r2SCAN predicts that neutral antisite lanthanum on the aluminum sublattice in MgLa₂Al (P4/mmm, No. 123) (cell size N_atoms = 32) has an average nearest-neighbor outward relaxation at the defect site of 0.150 Å and a greatest distance moved by any host atom of 0.346 Å.

r2SCAN gives a cadmium-on-copper substitution (next to 6 Hf and 3 Zn) in HfCuZn (P31m, No. 157) (substitution level 1/9) a substitutional energy of 1.13 eV.